rhombohedral CaRhH6 in R-3m; r2SCAN; density ρ: 3.639 g/cc; mean nearest-neighbour distance: 1.762 Å; a: 4.875 Å; lattice parameter c: 9.914 Å; avg. 1NN shell distance (H site): 1.638 Å
Pb2CdHgSe4 in P3m1; optPBE-vdW; conduction-band effective mass: 0.11 m_e